DFT results

formula; system; functional; remark; result
loss of one N atom from adsorbed HCN to the surface, forming CH* and N*, on Al-terminated CuAl2(001) (θ phase); -; rev-vdW-DF2; "this method missed its lab check; the surface itself rearranges"; barrier height from the adsorbed reactant to the transition state 0.98 eV
cleavage of chlorine from surface-bound AlCl4, with AlCl3 and Cl both staying adsorbed, on RuAl(100) terminated by aluminum; -; optB88-vdW//rev-vdW-DF2; the same calculation in rev-vdW-DF2 missed its lab check; barrier height from the adsorbed reactant to the transition state 0.20 eV
elementary step cyclo[CH(SiI2)CHCHCHCH]* ⟶ cyclo[CH(SiI)CHCHCHCH]* + I* on the Ru/Si-terminated (110) facet of RuSi in the CsCl structure; -; rev-vdW-DF2; this method missed its lab check; barrier height from the adsorbed reactant to the transition state 0.20 eV
surface reaction CH3CHCH2_ads → CH2CHCH2_ads + H_ads on single-crystal Ru(0001); -; optB88-vdW//rev-vdW-DF2; the same calculation in rev-vdW-DF2 missed its lab check; "barrier height from the adsorbed reactant to the transition state 0.40 eV; energy of the activated complex relative to the reactant in the gas phase -0.92 eV"
the reaction cyclo[CH2CHCHCHCH2CHCHCH]* → cyclo[CCHCH2CHCHCHCH2CH]* + H* on Rh(111); -; rev-vdW-DF2; this method missed its lab check; barrier height from the adsorbed reactant to the transition state 0.55 eV
surface reaction CH3CH(CH3)NC(CH3)NC(CH2)CH3_ads → CH3CH(CH3)NC(CH3)NC(CH2)CH2_ads + H_ads on single-crystal Cu(111); -; rev-vdW-DF2; this method missed its lab check; barrier height from the adsorbed reactant to the transition state 1.06 eV
Ti(CH3)Cl3* → Ti(CH3)Cl2* + Cl* step on the Al-terminated γ-TiAl(110) slab; -; optB88-vdW//rev-vdW-DF2; the same calculation in rev-vdW-DF2 missed its lab check; "barrier height from the adsorbed reactant to the transition state 0.54 eV; energy of the activated complex relative to the reactant in the gas phase -1.84 eV"
reaction Mo(acac)* → Mo* + acac* on Mo(111); acac: acetylacetonate; rev-vdW-DF2; "this method missed its lab check; the barrier may be too low, as DFT didn't follow the whole path; an earlier saddle may be higher; the saddle is mainly another motion than the bond's breaking"; barrier height from the adsorbed reactant to the transition state 0.95 eV